Computed values

alpha-MoSi2 (I4/mmm), (001) surface, sites: 1 by RPA, on RPBE's structures => adsorption energy of C in the RPA 1.51 eV, adsorption energy of O in the RPA -0.25 eV, adsorption energy of C less that of O in the RPA 1.77 eV